[PBE0-D3(BJ) on r²SCAN+rVV10 geometries] amorphous SiO2, one H2O molecule (remark: the same calculation in r2SCAN+rVV10 missed its lab check on average over such films; a learned potential made the glass; in some cells what the saddle joins is unconfirmed, or the barrier is only a lower bound for its path, or the gas only turns or shifts at the saddle, or one of the path's saddles is unconfirmed, so the barrier may be too low, or the top is approximate, as no saddle converged, or a lower path may be missing): gas permeation barrier, taken as the maximum insertion energy along the easiest path through the glass with respect to the free gas (median of 5 supercells) = 0.21 eV, median diffusion barrier over 5 cells (highest point on the lowest-barrier path through the glass, relative to the lowest-energy site) = 0.60 eV